Calculated properties

When Mo3HfCN3 in P4mm is calculated with MACE-MPA-0 (machine-learned potential) (remark: without LO-TO splitting), the top zone-centre optical mode is 585 cm⁻¹.

When Co4Rh in I4/m (ε_biax = -1% in the (001) plane) is calculated with WC, the calculated VBM–CBM gap is 0.00 eV.